Simulation summary

P63/mmc Ti(0001) on Fm-3m NaBr(100), fit 2 was studied in r²SCAN+rVV10, where its shortest distance across equals 2.83 Å and its interface dipole equals 2.62 eV.
Within r²SCAN+rVV10, tetragonal Ti5Se4 (100)/hexagonal AlN (10-10), lattice match 2 is found to have a shortest distance across of 2.10 Å and an interface dipole of -0.506 eV.
Within r²SCAN+rVV10, P63/mmc Ti2AlC(0001) on Pm-3m BaSnO3(110) is found to have a shortest distance across of 1.96 Å and an interface dipole of 0.356 eV.
sodalite-type Ca4Al6O13 (100)/orthorhombic Zn2SnO4 (001) [spinel (100)] was studied in r²SCAN+rVV10, where its shortest distance across equals 1.84 Å.
Within r²SCAN+rVV10, Fm-3m TaC(100) on Fm-3m CaO(100) is found to have a shortest distance across of 1.99 Å and an interface dipole of 2.23 eV.
cubic Ir (100)/cubic C (110), lattice match 3 was studied in r²SCAN+rVV10, where its shortest distance across equals 2.03 Å.
Within r²SCAN+rVV10, zinc-blende ZnTe (111)A/trigonal CaMg2As2 (0001), lattice match 3 is found to have a shortest distance across of 2.60 Å.
CrB-type NiB (111)/hexagonal GaN (10-10) was studied in r²SCAN+rVV10, where its shortest distance across equals 1.39 Å and its interface dipole equals 0.795 eV.